| Crystal | Case | Theory | Remark | Result |
|---|---|---|---|---|
| clean W(110) | surface W atom (bonded to 10 W, and to O of the adsorbate; 0.1 Å above the adsorbate-free surface's top heavy atom; one of 3 alike) beside intact adsorbed Si(OEt)4, coverage 0.88 per nm² | PBEsol ΔSCF on r2SCAN+rVV10 geometries | its lab check passed, but had no case like this; partly dissociated, with a bond stretched by over 18%; at best metastable, as a reacted form is lower | binding energy of the W 4f7/2 photoemission line (zero at the Fermi level, calibrated using one measured line) 31.36 eV; W 4f7/2 binding energy shift relative to the substrate peak -0.03 eV |
| amorphous HfO2 film with W(110) top and bottom electrodes and 6.2 × 10¹⁴ cm⁻² of extra oxygen | W atom (bonded to 2 O at 2.20 to 2.35 Å, 9 W at 2.66 to 3.27 Å and 1 Al at 2.70 Å; bonded to the added Al; in the electrode's outer plane) at Al on W's site (in the electrode's outer plane) in a stack | PBEsol ΔSCF on r2SCAN geometries | atoms' shifts narrowly missed their lab check; one small model of the interface; the stack has a lower, rebuilt form | W 4f7/2 CEBE (zero at EF, scale calibrated to one measured line) 31.08 eV; EB(W 4f) − mean EB(W 4f, defect-free electrode interior) -0.05 eV; initial-state term of the W 4f XPS chemical shift, measured from the mean peak position within the electrode of the model without the defect 0.02 eV; final-state contribution to the W 4f core-level shift relative to the mean line inside the electrode without the defect -0.07 eV |
| clean Ir(111) | W atom (in Cl3W; bonded to 3 Cl, and to 4 Ir of the surface) of the adsorbed product of the step WCl4* → WCl3* + Cl* (earlier: WCl5 dissociates at its bond to Cl), coverage 0.98 per nm² | r2SCAN ΔSCF on r2SCAN+rVV10 geometries | its lab check passed, but had no case like this; its calibration, in a metal, may not carry over; the product may have lower forms; less sure for a transition metal in a compound | binding energy of the W 4f7/2 photoemission line (zero at the Fermi level, calibrated using one measured line) 32.37 eV |